Task: estimate the r2SCAN result for Fe3Al2B2 (010) (space group Cmmm).
Answer: surface energy 1.87 J/m2

Q: What does r2SCAN give for Li2Co (10-11) (space group R-3m)?
A: The surface energy is 0.43 J/m2.

Q: What does r2SCAN give for the (112) surface of BeInAl2SiN5 (space group Cc)?
A: The surface energy is 2.10 J/m2.

Task: estimate the r2SCAN result for Nb9PdAs7 (21-30) (space group P-6).
Answer: surface energy 1.80 J/m2

Q: What does r²SCAN+rVV10 give for Nb4Mn4Fe9Os3Ge4 (10-10) (space group R3)?
A: The surface energy is 2.65 J/m2.

Task: estimate the r²SCAN+rVV10 result for the (20-25) surface of Cs2NaMo3O9F3 (space group R3) (remark: may be polar).
Answer: surface energy 0.56 J/m2

Q: What does r2SCAN give for Zr2TiO6 (-213) (space group P-1)?
A: The surface energy is 0.91 J/m2.

Q: What does r2SCAN give for the (110) surface of Fe3RhAl4 (space group I4/mmm)?
A: The surface energy is 1.93 J/m2.

Task: estimate the r²SCAN+rVV10 result for HgZn2In4Se9 (20-1) (space group C2) (remark: may be polar).
Answer: surface energy 0.59 J/m2

Q: What does r²SCAN+U give for the (110) facet of MnFe2O4 (manganous ferrite) (space group Pm)?
A: The surface energy is 1.24 J/m2.

Task: estimate the r²SCAN+U result for the (112) facet of MnO (manganous oxide) (space group I-4m2).
Answer: surface energy 1.12 J/m2

Q: What does r2SCAN give for Zr2Mo6N3 (010) (space group Pmma)?
A: The surface energy is 1.68 J/m2.

Q: What does r2SCAN give for the (001) surface of TaPtCu (space group Imm2)?
A: The surface energy is 2.47 J/m2.

Q: What does r2SCAN give for TmB12C2 (101) (space group Imma)?
A: The surface energy is 2.07 J/m2.

Task: estimate the r2SCAN result for NbIrCu (111) (space group Pnma).
Answer: surface energy 2.36 J/m2

Q: What does r²SCAN+D4 give for WMoS8 (001) (space group P1)?
A: The surface energy is 0.09 J/m2.